{"compound": "Ta3Nb3C2N4", "space_group": "Cm", "method": "PET-OMat-S (machine-learned potential)", "compression modulus [GPa]": 284}
{"compound": "Ag4CaCdN2I2", "space_group": "I4/mmm", "method": "PET-OMAD-S (machine-learned potential)", "compression modulus [GPa]": 77}
{"compound": "Hf4CN", "space_group": "Cmmm", "method": "PBEsol", "compression modulus [GPa]": 201}
{"compound": "tetragonal PdAuPb₄", "space_group": "#97", "method": "EAM (force field)", "remark": "doubtful: it relaxed to a cell whose proportions differ from the given one's by over 8%", "compression modulus [GPa]": 57}
{"compound": "MgCdZn2O4", "space_group": "Amm2", "method": "PBEsol", "compression modulus [GPa]": 114}
{"compound": "trigonal Ga₆PN₅", "space_group": "#157", "method": "PBE", "compression modulus [GPa]": 147}
{"compound": "orthorhombic Pt₃SiGe", "space_group": "#63", "method": "MACE-MPA-0 (machine-learned potential)", "compression modulus [GPa]": 182}
{"compound": "Cu", "space_group": "Fm-3m", "method": "PBEsol", "compression modulus [GPa]": 167, "lab value": "bulk modulus 140 GPa (293 K, soft)"}
{"compound": "cubic ordered Si₀.₁₂₅Ge₀.₈₇₅", "space_group": "#215", "method": "PET-OMAD-S (machine-learned potential)", "compression modulus [GPa]": 67}
{"compound": "monoclinic ordered Hf₀.₅Ti₀.₅SSe", "space_group": "#10", "method": "PBE+D3(BJ)", "compression modulus [GPa]": 39}
{"compound": "triclinic TiMoWSnS₈", "space_group": "#2", "method": "GFN1-xTB (tight binding)", "compression modulus [GPa]": 31}
{"compound": "Sc2TaNbO8", "space_group": "P2", "method": "PBE", "compression modulus [GPa]": 172}
{"compound": "trigonal Mg₃CdHg₅Zn₃S₁₂", "space_group": "#157", "method": "PET-MAD-S 1.6 (machine-learned potential)", "compression modulus [GPa]": 60}
{"compound": "triclinic MgGe₂O₅", "space_group": "#2", "method": "MACE-MPA-0 (machine-learned potential)", "compression modulus [GPa]": 138}
{"compound": "orthorhombic PdNiGe₂", "space_group": "#25", "method": "PBE", "compression modulus [GPa]": 125}
{"compound": "monoclinic TiMoPt₂Ni₂", "space_group": "#8", "method": "MACE-MPA-0 (machine-learned potential)", "compression modulus [GPa]": 231}
{"compound": "orthorhombic W₂MoSi₆", "space_group": "#69", "method": "PBEsol", "compression modulus [GPa]": 229}
{"compound": "tetragonal ordered PtGe₀.₅Si₀.₅", "space_group": "#99", "method": "MACE-MPA-0 (machine-learned potential)", "compression modulus [GPa]": 179}
{"compound": "hexagonal ordered InSe₀.₅S₀.₅", "space_group": "#186", "method": "PET-OMat-S+D3(BJ) (machine-learned potential)", "compression modulus [GPa]": 32}
{"compound": "hexagonal MgAl₇", "space_group": "#187", "method": "MEAM (force field)", "compression modulus [GPa]": 69}
{"compound": "cubic ordered Cd₀.₇₅Hg₀.₂₅Se", "space_group": "#215", "method": "PBE", "compression modulus [GPa]": 44}
{"compound": "rocksalt caesium iodide", "method": "PBEsol", "compression modulus [GPa]": 10, "lab value": "CsI (CsCl structure, Pm-3m): bulk modulus 12.9 GPa (298 K, from single-crystal elastic constants)"}
{"compound": "PtInGa", "space_group": "F-43m", "method": "PBE", "compression modulus [GPa]": 95}
{"compound": "Sn2SiGe3", "space_group": "P3m1", "method": "PBE", "compression modulus [GPa]": 53}
{"compound": "body-centered cubic elemental sodium", "method": "LDA", "compression modulus [GPa]": 9, "lab value": "bulk modulus 6.8 GPa (bcc, 298 K)"}
{"compound": "Ruddlesden–Popper caesium tetrachlorocadmate", "space_group": "#139", "method": "SevenNet-l3i5 (machine-learned potential)", "compression modulus [GPa]": 16}
{"compound": "YScTaNbO8", "space_group": "C2", "method": "SevenNet-0 (machine-learned potential)", "compression modulus [GPa]": 146}
{"compound": "tetragonal ordered TaNSe₀.₅S₀.₅", "space_group": "#99", "method": "r2SCAN", "compression modulus [GPa]": 206}
{"compound": "cubic ordered GaAs₀.₂₅P₀.₇₅", "space_group": "#215", "method": "GFN1-xTB (tight binding)", "compression modulus [GPa]": 66}
{"compound": "tetragonal LaY₇O₈H₈", "space_group": "#99", "method": "MACE-MPA-0 (machine-learned potential)", "compression modulus [GPa]": 113}
{"compound": "Ta2Nb4C3", "space_group": "P-3m1", "method": "SevenNet-l3i5 (machine-learned potential)", "compression modulus [GPa]": 214}
{"compound": "MgCd5Te5Se", "space_group": "Cm", "method": "PET-OMat-S (machine-learned potential)", "compression modulus [GPa]": 36}